According to r2SCAN+rVV10 on rescaled rev-vdW-DF2 geometries, subsurface O_i beneath Si/Ti-terminated Ti5Si3(0001) (least tightly bound of 5 adsorbed O per cell (10.4 per nm²), incorporated at its most favorable site up to 2.15 Å into the slab, with the others kept on the surface) (remark: the same calculation in rev-vdW-DF2 missed its lab check on pure metals; the slab may have a lower magnetic state; reference state: metastable, as a structure with one of the layer's atoms under the surface lies lower) has a relative energy vs. surface O of -1.85 eV.